DFT results

clean α-Al₂O₃(0001) surface, P atom (bonded to 3 O of the surface) of reacted PCl3 (split into P (on O) and 3 × Cl (on Al)), coverage 0.73 × 10¹⁴ cm⁻² | r2SCAN+rVV10 (remark: other products may be lower) | length of the P-O bond to the substrate 1.68 angstrom | Δz above the uppermost heavy atom of the adsorbate-free surface 0.9 angstrom
bixbyite In2O3 [Ia-3], P on O's site, charge +1, C1 symmetry | RPBE at r2SCAN's lattice | bond length r(P–O) in the defect centre 1.715 angstrom
Si2N2O [Cmc21], P on Si's site, charge +1, C1 symmetry | RPBE at r2SCAN's lattice | bond length r(P–O) in the defect centre 1.578 angstrom
pristine copper (111) substrate, P atom (in Cl2OP; bonded to O and 2 Cl, and to Cu of the surface) of reacted POCl3 (split into Cl2OP (on Cu) and Cl (on Cu)), coverage 1.14 × 10¹⁴ cm⁻² | r2SCAN+rVV10 (remark: other products may be lower) | P-O bond distance 1.52 angstrom | smallest bond length d(P–Cl) 2.05 angstrom | maximum bond distance r_max(P–Cl) 2.18 angstrom | length of the P-Cu bond to the substrate 2.20 angstrom | Δz above the uppermost heavy atom of the adsorbate-free surface 2.0 angstrom